Sr₃Ga₄ (Immm), (010) slab, 11.8 Å film by HSE06 hybrid DFT => work function 3.2 eV